{"compound": "TaTi3Si3Ge", "space_group": "Pmm2, no. 25", "system": "niobium incorporated on the titanium sublattice (site 1 of 3), 1 in every 12 substituted", "method": "r²SCAN", "mean density of states in a window of roughly ±0.4 eV centred on EF [states/eV per atom]": 0.514}
{"compound": "MnB2", "space_group": "P6/mmm", "expt.": "ordered moment 2.6 μB (for Mn, 77 K)", "method": "PBE", "remark": "not the ground state", "mean density of states in a window of roughly ±0.4 eV centred on EF [states/eV per atom]": 0.370, "spin polarisation in the vicinity of the Fermi level [%]": 0.31, "maximum atom-resolved spin moment [Bohr magnetons]": 1.830}